Calculated properties

formula & system & functional & remark & result \\
\hline
gaseous WClBr3 & name: tribromochlorotungsten & ωB97X-D3(BJ) & - & Hirshfeld charge on the W atom 0.39 e; Hirshfeld charge on the Cl atom -0.11 e; Hirshfeld charge on each Br atom -0.09 e; Hirshfeld spin population on the W atom 1.49; Hirshfeld spin population on the Cl atom 0.12; Hirshfeld spin population on each Br atom 0.13 \\
wurtzite aluminium nitride & Ge(Al), total magnetization (μB): 1 for q = 0, 0 for q = -1 & HISS & one charge is never the lowest (negative U); this method missed its lab check & transition level above valence band (0/-1) 4.78 eV; transition level below conduction band (0/-1) 1.84 eV \\